Calculated properties

formula  symmetry  method  remark  result
RbClF  I4/mmm  PBEsol  doubtful  hole conductivity effective mass (directional harmonic mean) 3.537 m₀
Cd2KRbCl4Br2  I4/mmm  PBEsol  -  hole conductivity effective mass (directional harmonic mean) 0.492 m₀; Hill shear modulus 13.63 GPa; aggregate Young's modulus Y (VRH) 35.98 GPa; maximum zone-centre vibrational frequency of the computational cell 270.3 cm⁻¹; Voigt-Reuss-Hill Poisson ratio ν_VRH 0.319; polycrystalline longitudinal sound velocity 3.715 km/s
Cd3MgS2Se2  R3m  PBEsol  -  hole conductivity effective mass (directional harmonic mean) 0.321 m₀; Hill shear modulus 16.34 GPa; aggregate Young's modulus Y (VRH) 44.60 GPa; elastic constant C11 82.68 GPa; elastic constant C12 44.27 GPa
CdGe3I8  R-3m  TPSS  -  hole conductivity effective mass (directional harmonic mean) 1.098 m₀